Q: What does HSE06+D3(BJ) give for TiF2 (space group Fm-3m, #225)?
A: The net magnetic moment is 0.7 μB per atom.

Task: estimate the DFT-LDA result for HfNi2Al (space group Fm-3m, #225) (fixed HfPd2Al cell).
Answer: net magnetic moment 0.0 μB per atom

Task: estimate the GGA-PBEsol result for RhPtCu2 (space group P4/mmm).
Answer: net magnetic moment 0.3 μB per atom

Q: What does r2SCAN meta-GGA give for WRhCo2 (space group P4/mmm, #123)?
A: The net magnetic moment is 0.3 μB per atom.

Q: What does WC give for CuNi2Si (space group Fm-3m, #225) (fixed LiNi2Si cell)?
A: The net magnetic moment is 0.0 μB per atom.

Q: What does GGA-PBEsol give for AlCoCu2 (space group P4mm, #99)?
A: The net magnetic moment is 0.1 μB per atom.

Task: estimate the LDA (VWN) result for NiCu2Ag (space group P4/mmm) (on the lattice of NiCu2Zn).
Answer: net magnetic moment 0.0 μB per atom

Q: What does DFT-LDA give for ZrVGe2 (space group P4/mmm, #123)?
A: The net magnetic moment is 0.0 μB per atom.

Task: estimate the GGA-PBE result for TiGa2 (space group P6/mmm, #191) (remark: doubtful).
Answer: net magnetic moment 0.1 μB per atom

Task: estimate the GGA-PBE result for KVF3 (space group Pm-3m, #221) (fixed KMgF3 cell).
Answer: net magnetic moment 0.6 μB per atom